1. amorphous indium-gallium oxide (1:5 In:Ga), O atom (bonded to 3 Ga; 3.76 Å from the defect) at an O vacancy (charge +2; the missing O was bonded to 3 Ga; nearest metals Ga at 1.8 Å, Ga at 2.3 Å, Ga at 2.4 Å, Ga at 2.5 Å and In at 3.5 Å): r2SCAN (remark: such values missed their lab check; a learned potential made the glass) quadrupole coupling C_Q of ¹⁷O 5.28 MHz, field-gradient asymmetry η 0.60